Calculations on the (11-20) surface of Pb2SSe [R-3m] (6.4 Å film) with PBE yield an E_vac − EF of 4.29 eV.
With WC, we obtain for the (1 1 0) facet of Cu (copper) (5.0 Å slab) an E_vac − EF of 4.54 eV. Measurements on it find a work function of 4.7 eV (fcc, (110) face).
Calculations on the (1 1 0) facet of tetragonal Ta2N (tantalum heminitride) [No. 141] (4.6 Å slab) with LDA yield an E_vac − EF of 3.63 eV.
With PBEsol, we obtain for the (010) surface of Ga3Al2AsSb4 [Cm] (6.4 Å film) an E_vac − EF of 4.87 eV.
Calculations on trigonal HfWC(11-20) surface [No. 156] (7.7 Å slab) with PBE yield an E_vac − EF of 3.50 eV.
With PBE, we obtain for cubic VAg3(1 1 1) surface [No. 221] (4.8 Å slab) an E_vac − EF of 4.32 eV.
Calculations on the (010) surface of Hf2Nb3 [Fmmm] (7.4 Å film) with PBE yield an E_vac − EF of 4.44 eV.
With PBEsol+D3(BJ), we obtain for the (001) surface of Zn2C [P42/mnm] (4.9 Å film) an E_vac − EF of 4.54 eV.
Calculations on an isolated sheet of FeSe (iron monoselenide) with PBE yield an E_vac − EF of 4.27 eV.
Calculations on the (001) surface of CrSi [P213] (9.2 Å film) with PBE (remark: doubtful) yield an E_vac − EF of 4.32 eV. In experiments on CrSi (P213), the work function is 3.47 eV (298 K).
Calculations on tetragonal SnSi2(1 1 0) surface [No. 141] (3.5 Å slab) with r2SCAN yield an E_vac − EF of 4.50 eV.
Calculations on the (11-20) facet of rhombohedral CuCrSe2 (copper chromium diselenide) [No. 160] (3.7 Å slab) with r2SCAN yield an E_vac − EF of 5.04 eV.
With PBE, we obtain for rhombohedral Zr4C3N(11-20) surface [No. 166] (8.3 Å slab) an E_vac − EF of 3.32 eV.
With PBE, we obtain for CrB-type YGe(0 1 0) surface [No. 63] (16.1 Å slab) an E_vac − EF of 2.58 eV.
With vdW-DF-cx, we obtain for an isolated sheet of monoclinic ZrSnSe4 [No. 12] (2L) an E_vac − EF of 5.99 eV.
Calculations on a thin (110)-oriented layer of CoSi2 (cobalt disilicide) (thickness ≈ 11 Å, Cu substituted for the outermost Si) with RPBE yield an E_vac − EF of 4.44 eV.